First-principles data

[DFT-r2SCAN] tungsten silicide (WSi2) (I4/mmm, No. 139), solute Os atoms, chemical potentials bounded by the elemental phases or spontaneous vacancy formation, competing compounds not considered (remark: this method missed its lab check; may not be converged with the cell's size; this route is in doubt): W-rich equilibrium activation enthalpy of diffusion via V_W, with its most stable site as the zero of energy = 10.01 eV, Si-rich equilibrium activation enthalpy of diffusion via V_W, with its most stable site as the zero of energy = 9.07 eV
[DFT-HSE06] near-interface O vacancy in GeO2/Ge(110), 0.6 Å from interface 1 in a-GeO2, coordinated by 2 Ge (remark: one site in one model; one charge is only metastable; this method missed its lab check; includes rebonding): vertical trap level ET − EV(Ge) for charge +1 → 0 = 0.26 eV, reorganization energy in the final charge state, q = +1 → 0 = 1.11 eV, configuration-coordinate difference ΔQ between the +1 and 0 charge states = 21.4 amu^½ Å
[DLPNO-CCSD(T)/CBS//B3LYP-D4 plus ωB97M-V/SMD solvation] breaking of the silicon-silicon bond in Si(SiH3)F2-SiH3 (a molecular model of silicon) by the OH⁻ ion in water, 4 added explicit waters, c(etchant) = 1 mol/L, along the associative path (remark: this method missed its lab check): relative Gibbs energy of the pre-reactive complex (25 °C, separated reactants as zero) = 27.7 kJ mol⁻¹, free energy of TS1 with respect to the isolated reactants at 25 °C (Si–O formation with 2 H transfers) = 31.9 kJ mol⁻¹, ΔG of the adduct intermediate with respect to the separate reactants at 25 °C = -46.0 kJ mol⁻¹, Gibbs energy ΔG of the second TS (silicon–silicon bond cleavage and hydrogen transfer) relative to the separate reactants at 25 °C = -6.6 kJ mol⁻¹, relative free energy of the product complex (PC) at 25 °C, with the sum of the isolated reactants set to zero = -165.3 kJ mol⁻¹
[rev-vdW-DF2] CH2CCH2* dissociating to CH2CCH* + H* on Al/Cu-terminated η2-CuAl(001) (b < c < a) (remark: this method missed its lab check): transition-state energy relative to the adsorbed reactant = 1.68 eV, apparent activation barrier, referenced to the gas-phase reactant = -0.70 eV
[rev-vdW-DF2//r2SCAN+rVV10] surface-fluorinated monoclinic ZrO2(-111) (F coverage: 18.0 atoms/nm²), reaction Zr(acnac)3* + F* → Zr vacancy + ZrF(acnac)3(g) (acnac = 4-iminopent-2-en-2-olate) at a top Zr atom (originally bonded to 6 F; already out on the surface, 6.4 Å from its lattice site), for a reconstructed variant of the surface, lateral cell area 1.33 nm² (remark: not checked against measurements; crowded by its periodic images; includes a rearrangement of the surface; the last uptake includes an O atom's return to its site; the surface has many rebuilt forms, and lower ones may exist; the surface is metastable, as it has a lower form): ΔE_des of the etch product = 3.19 eV
[DFT-PBEsol] Al (Fm-3m, No. 225), osmium replacing aluminum at the 60-degree (1/2)⟨110⟩ dislocation, dislocation with b = 1/2⟨110⟩ lying along ⟨110⟩ in the (111) slip plane, defect–image distance 8.5 Å along the line: distance between Os and its closest neighboring atom in the bulk = 2.75 Å, Löwdin charge of Os in the bulk = 0.17 e
[DFT-r2SCAN] w-AlN, Mg atom occupying an Al lattice site next to an interstitial H atom, charge 0, Cs symmetry, local vibrational mode: the highest of 3, mainly a stretch of N-H: ν_anh(0→1) of the uncoupled mode = 3078 cm⁻¹, first overtone ν02 (anharmonic) = 5985 cm⁻¹, anharmonic fundamental frequency with H replaced by D = 2280 cm⁻¹, anharmonic H/D frequency ratio = 1.350, percentage change in wavenumber from harmonic to anharmonic = -5.1 %
[r2SCAN on r2SCAN+rVV10 geometries] pristine monoclinic HfO2(-111), O atom (bonded to H and O; donating an H bond to O) of intact adsorbed H2O2, θ = 0.76 nm⁻² (remark: at best metastable, as a reacted form is lower): ground-state QTAIM charge of O = -0.63 e